First-principles data

With PET-OMat-S+D3(BJ) (machine-learned potential), we obtain for tetragonal SrCsSb [P4/nmm, #129] a frequency of the lowest Γ-point optical mode (negative values denote imaginary frequencies) of 37.06 cm^-1, a κ$_l$,avg (300 K) of 1.082 W/(m·K), a lattice thermal conductivity κ$_⊥$ (normal to c) at 300 K of 1.246 W/(m·K), a κ$_L$ along the c axis at 300 K of 0.754 W/(m·K) and an isotopically pure lattice thermal conductivity κ$_{pure}$ at 300 K, averaged over x, y and z of 1.084 W/(m·K). Calculations on monoclinic NaK$_3$Cs$_2$H$_4$F$_2$ [C2, #5] with GGA-PBEsol yield a ΔE$_f$ of -0.99 eV per atom. With MACE-MPA-0 (machine-learned potential), we obtain for monoclinic HgCdZnSe$_2$Te [Cm, #8] an average volume per atom of 30.1 Å³ per atom. With HSE06 hybrid DFT, we obtain for Pb2BeS3 [Immm] an average DOS within approximately ±0.2 eV of the Fermi level of 0.048 states/eV per atom.